{"formula": "BiMgPd2", "sg": "Fm-3m, No. 225", "xc": "DFT (r2SCAN)", "R(450 nm) [%]": 55, "R(550 nm) [%]": 54, "R(633 nm) [%]": 54, "R(650 nm) [%]": 54}
{"formula": "PSc3", "sg": "Pnma, No. 62", "xc": "DFT (r2SCAN)", "R(450 nm) [%]": 38, "R(550 nm) [%]": 44, "R(633 nm) [%]": 50, "R(650 nm) [%]": 50}
{"formula": "RuSc6Te2", "sg": "P-62m, No. 189", "xc": "DFT (r2SCAN)", "R(450 nm) [%]": 43, "R(550 nm) [%]": 39, "R(633 nm) [%]": 54, "R(650 nm) [%]": 54}
{"formula": "AgCu5S4", "sg": "Pmmn, No. 59", "xc": "DFT (r2SCAN)", "R(450 nm) [%]": 25, "R(550 nm) [%]": 15, "R(633 nm) [%]": 13, "R(650 nm) [%]": 15}
{"formula": "EuP2Sn2", "sg": "R-3m, No. 166", "xc": "r2SCAN+rVV10", "R(450 nm) [%]": 48, "R(550 nm) [%]": 43, "R(633 nm) [%]": 43, "R(650 nm) [%]": 43}
{"formula": "AsInLa", "sg": "P4/nmm, No. 129", "xc": "r2SCAN+rVV10", "R(450 nm) [%]": 36, "R(550 nm) [%]": 34, "R(633 nm) [%]": 30, "R(650 nm) [%]": 30}
{"formula": "TiVPd", "sg": "P4/nmm", "xc": "DFT (r2SCAN)", "R(450 nm) [%]": 53, "R(550 nm) [%]": 56, "R(633 nm) [%]": 57, "R(650 nm) [%]": 57}
{"formula": "ordered Ta0.5Nb0.5Ir3", "sg": "P4/mmm, No. 123", "xc": "DFT (r2SCAN)", "R(450 nm) [%]": 61, "R(550 nm) [%]": 61, "R(633 nm) [%]": 58, "R(650 nm) [%]": 58}